Simulation summary

We ran r²SCAN+rVV10 on an N atom (in C5H9N2, which has no bond to the surface; bonded to 3 C; one of 2 alike) of reacted 1,3-dimethylimidazol-2-ylidene (turned into C5H9N2 (with H from the slab, with no bond to the surface)) on a-SiO₂ (4.1 OH/nm²) (coverage 0.69 per nm²) (remark: one small patch, and a learned potential made the glass; the surface is metastable, as it has a lower form; other products may be lower) and found that its shortest bond length N-C is 1.33 Å, its longest bond length N-C is 1.46 Å and its height above the adsorbate-free surface's top heavy atom is -0.7 Å.
When the aluminum vacancy on a D022-structured Al₃V surface with (101) orientation and an outermost Al layer (ideal cut, lowest-energy termination) is calculated with DFT-r2SCAN (remark: not checked against measurements; a lower form of the defect may exist; uses lower magnetic states in which it wasn't relaxed; this ideal face wouldn't be stable in equilibrium), the Vineyard attempt frequency (along [010]) is 2.2 THz and the magnitude of the saddle's imaginary frequency (along [010]) is 1.3 THz.
We ran LAK + Landauer transport on F solutes at the symmetric Σ3 (111)[11̄0] tilt boundary in bcc Mo (interstitial, 1.45 solute atoms per nm²) (remark: the same calculation in r2SCAN missed its lab check on pure metals' clean boundaries; may not be converged) and found that its specific resistance added to the clean boundary's is 0.049 fΩ m², its specific resistance is 0.856 fΩ m², its mean electron reflection probability is 49.9 % and its Landauer conductance per area is 0.5824 ×10¹⁵ S/m².
We ran RPBE on diffusion of the pair of substitutional Cu and a vacancy on N sites along the Σ3 (112)[1-10] symmetric tilt grain boundary in rock-salt TiN (remark: not checked against measurements) and found that its migration barrier (along [1-10]) is 2.42 eV.
We ran r²SCAN+rVV10 on initially bare Si(111), with adatoms and rest atoms (2×2), after adsorbing 10.4 H per nm² (1.53 nm² cell) (remark: a rebuilt layer, which a real surface needn't reach) and found that its number of broken back bonds in the cell is 9.
We ran PBEsol ΔSCF on r²SCAN+rVV10 geometries on an N atom (in CH3N; bonded to C, and to 3 Ir of the surface) of the adsorbed product of the step NMe2* → NMe* + CH3* (earlier: NMe2 is adsorbed alone) on clean (111) surface of iridium (coverage 0.98 per nm²) (remark: its lab check passed, but had no case like this; the product may have lower forms) and found that its core-level N 1s binding energy (from the Fermi level, calibrated to one measured line) is 398.49 eV.
When an O vacancy in a stack of amorphous HfO2 and amorphous SiO2 between TiN(001) electrodes with 1.7 more O per nm² (4.5 Å from the electrode's outer plane at interface 1 (with the amorphous HfO2), in the amorphous HfO2, at a site bonded to 3 Hf, 8.6×10¹³ per cm²) is calculated with LAK (remark: one site in one model; only metastable here), the number of Bader electrons that the electrode gains from the defect is 0.01.
We ran DFT-r2SCAN on a Ga atom (neighbours O at 1.85, 1.85 and 1.87 Å; H at 1.59 Å; nearest metal Ga at 2.98 Å; 1.59 Å from the defect) at an O vacancy holding two H (charge +1; as one H on metal and a hydroxyl; the missing O was bonded to 3 Ga; nearest metals Ga at 1.9 Å, Ga at 1.9 Å, Ga at 2.5 Å, Ga at 3.3 Å and Ga at 3.5 Å) in amorphous Ga₂O₃ (remark: not checked against measurements; a learned potential made the glass; this method's Ga and In couplings were 30 to 70% too small in two measured radicals; the isotropic part lacks core polarization; this form is never the stable one in HSE06) and found that its isotropic ⁶⁹Ga hyperfine coupling is 114 MHz, its principal ⁶⁹Ga hyperfine value (smallest in size) is 110 MHz, its principal ⁶⁹Ga hyperfine value (middle in size) is 110 MHz and its principal ⁶⁹Ga hyperfine value (largest in size) is 122 MHz.